{"formula": "AlZn2AgCa", "sg": "Imm2, #44", "xc": "HSE", "remark": "doubtful: it includes the strain energy of another functional's geometry", "formation energy per atom [eV/atom]": -0.19}
{"formula": "Nb6C3N", "sg": "R3, #146", "xc": "r2SCAN+SOC", "formation energy per atom [eV/atom]": -0.79}
{"formula": "IrNbTaHf", "sg": "F-43m, #216", "xc": "SevenNet-l3i5 (machine-learned potential)", "formation energy per atom [eV/atom]": -0.43}
{"formula": "Pd8Co", "sg": "I4/mmm, #139", "xc": "HISS", "total magnetic moment per atom [μB per atom]": 0.60}